{"compound": "Si3Ge (space group P-4m2) with 4.17% of the Si atoms replaced by N (1.5×10²¹ cm⁻³)", "system": "ordered alloy, periodic array of neutral dopants, site beside 4 Si, at the undoped r2SCAN lattice, site symmetry m, no spin-orbit coupling", "method": "HSE06 on r2SCAN geometries", "remark": "not checked against measurements; another form is close in energy, and other methods may prefer it", "nitrogen character of the conduction band edge [%]": 0.0, "Ec(minority spin) − Ec(majority spin) [eV]": 0.032}
{"compound": "Si3Ge (space group P-4m2) in which N replaces 6.25% of the Ge atoms (7.5×10²⁰ cm⁻³)", "system": "ordered alloy, periodic array of neutral dopants, at the undoped r2SCAN lattice, site symmetry m, no spin-orbit coupling", "method": "HSE06 on r2SCAN geometries", "remark": "not checked against measurements; another form is close in energy, and other methods may prefer it", "nitrogen character of the conduction band edge [%]": 2.7, "Ec(minority spin) − Ec(majority spin) [eV]": -0.194}